1. Ag2 La2 Zn3 (space group C2/m): r²SCAN C44 21.0 GPa, C55 12.4 GPa, C66 26.0 GPa, C15 3.9 GPa, C25 -10.3 GPa, C35 -12.8 GPa
2. BiCu3S3 (space group P212121): r²SCAN C44 23.6 GPa, C55 23.9 GPa, C66 12.0 GPa